First-principles data

1. InGaZnO4 in the R3m structure with 25% Ti occupancy of the Zn positions (dopant density 3.1×10²¹ cm⁻³), crystal with separate Ga and Zn layers, neutral dopants in a periodic supercell, undoped r2SCAN lattice parameters, Cs site symmetry, without SOC: r²SCAN (remark: the same calculation in HSE06 missed its lab check; another form is close in energy, and other methods may prefer it) electron optical effective mass 0.668 m_e, unscreened plasma energy ħω_p 2.52 eV
2. MoS2 (2H polytype, P63/mmc) containing 7.7×10²⁰ Re atoms per cm³ on 4.17% of its Mo lattice sites, layered bulk, neutral dopants in a periodic supercell, undoped r2SCAN+rVV10 lattice parameters, without SOC: r2SCAN on r2SCAN+rVV10 geometries (remark: the same calculation in HSE06 missed its lab check; the sampled k-points may miss some valleys) electron optical effective mass 0.701 m_e, unscreened plasma energy ħω_p 1.23 eV
3. F-43m GaSb with [Se_Sb] = 1.1×10²¹ cm⁻³ (6.25% of Sb sites), periodic doping, neutral charge state, lattice vectors held at pristine r2SCAN+rVV10 values, SOC off: LAK on r2SCAN geometries (remark: the same calculation in HSE06 missed its lab check; the mass is rough, as the band is strongly mixed; the sampled k-points may miss some valleys) electron optical effective mass 0.229 m_e, unscreened plasma energy ħω_p 2.57 eV
4. HfS2(P-3m1):Cl_S 1.04%, 3.1×10²⁰ cm⁻³, layered bulk, neutral dopants in a periodic supercell, undoped r2SCAN+rVV10 lattice parameters, without SOC: r2SCAN on r2SCAN+rVV10 geometries (remark: the same calculation in HSE06 missed its lab check) electron optical effective mass 0.691 m_e, unscreened plasma energy ħω_p 0.787 eV
5. bulk ZnTe (F-43m) in which 3.12% of the tellurium sites are occupied by bromine (impurity density 5.6×10²⁰ cm⁻³), periodic doping, neutral charge state, lattice vectors held at pristine r2SCAN+rVV10 values, SOC off: r²SCAN (remark: the same calculation in HSE06 missed its lab check; the sampled k-points may miss some valleys) electron optical effective mass 0.255 m_e, unscreened plasma energy ħω_p 1.73 eV
6. P-substituted ZnO (P63mc, Zn-site dopant fraction 1.39%, dopant density 5.9×10²⁰ cm⁻³), periodic dopant array, charge state q = 0, cell fixed to the undoped r2SCAN lattice, local symmetry 3m, no SOC: TASK on r2SCAN geometries (remark: the same calculation in HSE06 missed its lab check) electron optical effective mass 0.509 m_e, unscreened plasma energy ħω_p 2.19 eV